Simulation summary

crystal, system, method, remark, "Eb (positive = bound) vs. 2 isolated interstitial F atoms 6.3 Å into a-InGaZnO4, EF at the CBM of a-InGaZnO4 [eV]"
V_O with 2 added F near the a-Al2O3/a-InGaZnO4 interface, "in the amorphous InGaZnO4, 2.5 Å away from interface 2", HSE, one site in one model; includes a wider rearrangement of the stack; not checked against measurements, 1.64